* Ir₂Ca₂AsP (space group P2₁): r²SCAN calculated density 7.64 g/cm3, formation energy with respect to competing phases 13 meV atom⁻¹, atomization energy per atom 5.11 eV per atom, N(EF) 0.20 per eV per atom
* TaO2Cl (space group Pnma): r²SCAN+rVV10 calculated density 5.73 g/cm3, formation energy with respect to competing phases 21 meV atom⁻¹, atomization energy per atom 6.51 eV per atom
* Zn₃Rb₂S₄ (space group Ibam): GGA-PBE calculated density 3.67 g/cm3, formation energy with respect to competing phases -20 meV atom⁻¹, atomization energy per atom 2.87 eV per atom
* double perovskite ReMnBa₂O₆: r²SCAN calculated density 7.47 g/cm3, formation energy with respect to competing phases -27 meV atom⁻¹, atomization energy per atom 5.70 eV per atom, N(EF) 0.31 per eV per atom